DFT results

formula & system & functional & Hf-O internuclear distance across the new bond in the optimized product structure [angstrom] \\
\hline
hydroxylated m-HfO$_2$(001) (7.6 bridging OH nm⁻²) & reaction O-Hf(NEtMe)3* + H2O → O-Hf(NEtMe)2(OH)* + HNEtMe (co-reactant's ligand exchange; following O-H* + Hf(NEtMe)4 → O-Hf(NEtMe)3* + HNEtMe; the grafted Hf is bonded to two O and one OH of the surface), in-plane supercell area 1.06 nm² & r2SCAN+rVV10 & 1.95 \\
α-cristobalite SiO$_2$(101) with 4.9 single Si-OH groups per nm² & reaction O-HfCl3* + tBuOH → O-HfCl2(OtBu)* + HCl (co-reactant's ligand exchange; following O-H* + HfCl4 → O-HfCl3* + HCl; the grafted Hf is bonded to one O and one OH of the surface), in-plane supercell area 1.63 nm² & r2SCAN+rVV10 & 1.93 \\